Calculated properties

MoWSe4, sheet by HSE06@PBE -> E_vac − E_VBM 5.31 eV
monoclinic SiO₂ (No. 4), (100) surface plane, 4.4 Å thick film by HSE06@PBE -> E_vac − E_VBM 9.72 eV [experiment: SiO2 (amorphous): ionisation energy 9.4 eV]
monoclinic Ag₂CO₃, (001) surface plane, 4.9 Å thick film by r2SCAN+D3(BJ) -> E_vac − E_VBM 5.91 eV
GeSSe, sheet by PBE (remark: doubtful) -> E_vac − E_VBM 5.67 eV
Ga3Te2Se, sheet by BLYP (remark: doubtful) -> E_vac − E_VBM 4.98 eV
monoclinic PtSnS₂Se₂ (No. 12), 2D slab, N = 2 layers by LDA -> E_vac − E_VBM 5.54 eV
Sr3As4 (Fdd2), (010) surface, 4.4 Å film by WC -> E_vac − E_VBM 3.39 eV
WSSe (P-3m1), sheet, 4 layers by LDA -> E_vac − E_VBM 4.75 eV
3R-MoSe₂ (No. 160), 2D slab, N = 5 layers by PBE+D3(BJ) (remark: doubtful) -> E_vac − E_VBM 4.69 eV
hexagonal InTe (No. 194), 2D slab, layer count 1 by HSE06 -> E_vac − E_VBM 5.87 eV
monoclinic GaInS₃ (No. 12), (001) surface plane, 14.0 Å thick film by r2SCAN+rVV10 -> E_vac − E_VBM 5.86 eV
ferroelectric NaNO₂, (010) surface plane, 5.4 Å thick film by r2SCAN -> E_vac − E_VBM 6.71 eV